First-principles data

(001) CoNiGeSi surface in P2_1, monoclinic, 4.5 Å film by DFT-PBEsol -> electron work function 4.62 eV
CdMnTe2 in P-3m1, (10-10) surface, 3.7 Å film by DFT-PBE (remark: not the ground state) -> electron work function 4.51 eV
TaMoN2 (tantalum molybdenum nitride) in P-3m1, trigonal, (10-10) facet, 7.4 Å film by DFT-PBEsol -> electron work function 4.47 eV
PtNiSi2 (platinum nickel silicide) in Pmc2_1, orthorhombic, (010) facet, 17.6 Å film by DFT-r2SCAN -> electron work function 4.73 eV